Computed values

Ag2MnSbSe4 in Pmn21 was studied in r²SCAN+rVV10, where its bulk modulus equals 44 GPa. triclinic C23H27BrO4 in No. 1 was studied in r²SCAN+rVV10, where its field gradient Vzz (Br) equals 73.4 ×10²¹ V/m², its field gradient's asymmetry (Br) equals 0.12, its quadrupole coupling size (Br) equals 548 MHz and its highest NQR line (Br) equals 275 MHz.